Calculated properties

Ba₂Zn₃Sb₂O₂ (I4/mmm)
functional: r2SCAN
ε_2 at 3 eV excluding the intraband (Drude) term: 16
ε_2 at 5 eV excluding the intraband (Drude) term: 9.5

La₂NiRu (Amm2)
functional: r2SCAN
ε_2 at 3 eV excluding the intraband (Drude) term: 18
ε_2 at 5 eV excluding the intraband (Drude) term: 6.7